Calculated properties

At the PBEsol level, the surface step with line direction [001] on the (110) plane of cubic rhodium (Rh) (Fm-3m) (unreconstructed, one layer high) (remark: the same calculation in r2SCAN+rVV10 missed its lab check; not converged with the slab's thickness or the k-mesh; sensitive to numerical error, as the lowest step costs so little) shows a ratio of this step's formation energy per unit length to that of the step along [1-10] of 137.77.